AgZnGaS3 in Cm; r2SCAN+rVV10; bulk modulus 75 GPa
tetragonal Mn7GeN2 in P4/mmm; DFT (r2SCAN); bulk modulus 108 GPa
Mg6NiO8 in Cmmm; DFT (r2SCAN); bulk modulus 152 GPa
orthorhombic Rh3Zn2Ga in Cmmm; DFT (r2SCAN); bulk modulus 203 GPa
rhombohedral Ge5Te6 in R-3m; DFT (r2SCAN); bulk modulus 32 GPa
rhombohedral MgAl2Se2S2 in R-3m; DFT (r2SCAN); bulk modulus 27 GPa
cubic Sn6GeO8 in F-43m; r2SCAN+rVV10; bulk modulus 41 GPa
monoclinic ordered Ba1.875Ca0.125Cu2O3 in Cm; DFT (r2SCAN); bulk modulus 52 GPa
tetragonal La2Pt2Bi in P4/mbm; DFT (r2SCAN); bulk modulus 87 GPa
trirutile NiTa2O6; r2SCAN+U+rVV10; bulk modulus 216 GPa
MnNi4 in I4/m; DFT (r2SCAN); bulk modulus 188 GPa
Ba5Ti2N6 in P-1; DFT (r2SCAN); bulk modulus 64 GPa
monoclinic Zr2Ta3Ge4 in P2_1/c; DFT (r2SCAN); bulk modulus 174 GPa
hexagonal Pd7B3 in P6_3mc; DFT (PBEsol); bulk modulus 212 GPa
cubic AcAs in Fm-3m; r2SCAN+rVV10; bulk modulus 66 GPa
rhombohedral ordered ZnSe0.25S0.75 in R3m; r2SCAN+rVV10; bulk modulus 78 GPa